Simulation summary

BeZnSi2As4 in I-4 by r²SCAN → average Bader charge of Be 1.57 e, average Bader charge of Zn 0.56 e, average Bader charge of Si 1.32 e, average Bader charge of As -1.20 e
Tl2SiSe3 in P-1 by r2SCAN+rVV10 → average Bader charge of Tl 0.57 e, average Bader charge of Si 2.21 e, average Bader charge of Se -1.12 e
Ba6Ga5N in R-3c by r²SCAN → average Bader charge of Ba 1.12 e, average Bader charge of Ga -0.97 e, average Bader charge of N -1.84 e
Zn3In2Ga4 in Fmmm by r²SCAN → average Bader charge of Zn -0.01 e, average Bader charge of In 0.19 e, average Bader charge of Ga -0.08 e
Rb2SmHoSe4 in P2/m by r2SCAN+rVV10 → average Bader charge of Rb 0.79 e, average Bader charge of Sm 1.88 e, average Bader charge of Ho 1.91 e, average Bader charge of Se -1.34 e
BaLaCrO4 in I4mm by r2SCAN+U → average Bader charge of Ba 1.52 e, average Bader charge of La 2.10 e, average Bader charge of Cr 1.83 e, average Bader charge of O -1.36 e
Sc2Pt2Zn in Immm by r²SCAN → average Bader charge of Sc 1.64 e, average Bader charge of Pt -1.70 e, average Bader charge of Zn 0.11 e
Nd2InGe2 in P4/mbm by r²SCAN → average Bader charge of Nd 1.40 e, average Bader charge of In -0.37 e, average Bader charge of Ge -1.21 e